Simulation summary

| crystal | space group | case | method | surface energy σ [J/m²] |
|---|---|---|---|---|
| ZrTaRu2 | Fm-3m | (111) surface | r2SCAN+rVV10 | 2.69 |